DFT results

* Mo2Cu (space group I4/mmm, #139): rVV10 formation energy per atom 0.3 eV/atom
* MgPtNiZn (space group I-4m2, #119): HSE06 hybrid DFT DOS near E_F (about ±0.2 eV) 0.218 states/eV per atom, mean magnitude of the group velocity on the Fermi surface 10.58 10⁵ m/s
* TaIr (space group Cmcm, #63): DFT (PBEsol) (remark: without LO-TO splitting) highest Γ-point phonon frequency 198 cm⁻¹
* ordered LiSn0.5Ge0.5S2 (space group I-42m, #121): PET-MAD-S 1.6 (machine-learned potential) V/N 20 A^3/atom
* TeSe3O8 (space group Pm): SCAN+rVV10 reciprocal of the direction-averaged inverse hole effective mass 1.837 m₀
* SrZn2Ag3 (space group P6/mmm), on the lattice of SrMg2Ag3: TM DOS near E_F (about ±0.2 eV) 0.324 states/eV per atom
* RbGaGe (space group P6_3/mmc, #194): SevenNet-0+D3(BJ) (machine-learned potential) bulk modulus K 28 GPa
* WC-type NbN, [11-20], [0001] shear strain component = +3.6%: HSE06 hybrid DFT calculated band gap 0.0 eV; vs experimental value: unstrained NbN (δ, cubic, Fm-3m): band gap 0 eV (a metal, no gap)